formula, case, method, remark, Bader charge on the reacting Mg in the TS [e], Bader charge on the reacting O in the TS [e], Bader charge on the reacting S in the TS [e], Bader charge on the reacting F in the TS [e]
MgO(100) (clean surface), "etch step SF4(g) → F (on 1 Mg) + SF3 (on 2 Mg and 1 O) (SF4 breaking its S-F bond), A_cell = 1.41 nm²", r²SCAN+rVV10, the saddle covers only a later part of the step; charges from the smooth valence density, 1.68, -1.37, 2.33, -0.83